Simulation summary

* AsC2SnTa4 [P-6m2], (11-20) surface, 8.1 Å film: r²SCAN+SOC WF 4.24 eV
* CaCuP2, slab model of the (100) surface, about 10 Å thick (on the ordered crystal's own axes), with La for the outermost Ca: HSE06 WF 4.08 eV
* CoNi [Pnma], (001) surface, 9.9 Å film: AM05 WF 4.06 eV
* Co2NiRu2Si10, slab model of the (110) surface, about 9 Å thick (on the ordered crystal's own axes), with W for the outermost Co: PBEsol WF 4.27 eV
* CrRu3 [P6_3/mmc], (0001) surface, 10.6 Å film: r²SCAN+rVV10 (remark: doubtful: the cells may be in different spin or electronic states, so their differences needn't come from the stated change) WF 4.79 eV
* niobium ditelluride [P-6m2], nanosheet, 2 layers: HSE06+D3(BJ) WF 5.27 eV
* Ti3InAl2 [P4/mmm], (110) surface, 8.1 Å film: HSE06 WF 4.14 eV
* V7Si [I4/mmm], (100) surface, 4.2 Å film: PBEsol WF 4.56 eV
* Ag2Ba [P6/mmm], (11-20) surface, 14.4 Å film: r²SCAN+SOC WF 2.90 eV
* HfSi, (001) film, about 8 Å thick, with Ta for the outermost Hf: PBEsol WF 4.42 eV
* CHfSiZr, slab model of the (110) surface, about 12 Å thick (on the ordered crystal's own axes), with Al for the outermost Si: HSE06 WF 4.68 eV
* AgGaLaSc, slab model of the (110) surface, about 13 Å thick: PBEsol WF 3.20 eV
* Ca3InO [P63/mmc], (11-20) surface, 13.7 Å film: LDA WF 2.31 eV
* bct Sn [I4/mmm], (101) surface, 10.3 Å film: r2SCAN WF 4.25 eV [expt.: Sn (I41/amd): work function 4.38 eV (average of many determinations)]
* In2SbTi5 [I4/mmm], (100) surface, 8.3 Å film: HSE12s WF 4.18 eV
* YIr2GaSi [P4/nmm], (100) surface, 6.1 Å film: r2SCAN WF 4.33 eV
* MoRu6 [C2/m], (100) surface, 8.4 Å film: MS1 WF 4.34 eV
* Al5FeMn4 [P4/mmm], (101) surface, 11.0 Å film: r2SCAN WF 3.89 eV
* BiSbSnTe4, neutral point defect V_Sn (site 2 of 2) in a sheet, 28-atom cell: HSE06 WF 5.33 eV
* AgCuIn8Ni2 [P422], (110) surface, 4.6 Å film: r²SCAN+rVV10 WF 4.35 eV
* CGe3, slab model of the (11-20) surface, about 7 Å thick ({110} on the underlying cubic axes), with Sn for the outermost Ge: PBEsol WF 4.25 eV
* AgIn4Mg5 [P4/mmm], (110) surface, 9.2 Å film: HSE06 WF 3.98 eV
* AlCTa2 MAX phase, (11-20) surface, 7.7 Å film: PBEsol WF 3.83 eV
* CaIn2Pt4Y [P-6m2], (11-20) surface, 11.3 Å film: r2SCAN WF 3.93 eV
* CuFePd2 [I4/mmm], (100) surface, 7.8 Å film: HSE06 WF 4.56 eV
* FeGeHf [I4/mmm], (100) surface, 3.7 Å film: mBEEF (remark: doubtful) WF 4.37 eV
* TaPdNiTe3, neutral Te vacancy (next to 3 Pd and 1 Ta) in a sheet, 36-atom cell: HSE06 (remark: doubtful) WF 4.66 eV
* Ag2LaSn2 [I4/mmm], (100) surface, 9.0 Å film: r²SCAN+SOC WF 3.83 eV
* Au13Cu2 [P-1], (110) surface, 7.9 Å film: r²SCAN+SOC WF 5.00 eV
* Ni6PtZn2 [C2/m], (100) surface, 3.8 Å film: HSE06 WF 4.05 eV
* NbNiRh [Amm2], (010) surface, 5.4 Å film: r²SCAN+rVV10 (remark: doubtful: the cell's symmetry or starting geometry may have kept it from a lower structure) WF 4.51 eV
* La2Ni2Ga [C2/c], (100) surface, 13.6 Å film: PBEsol WF 2.48 eV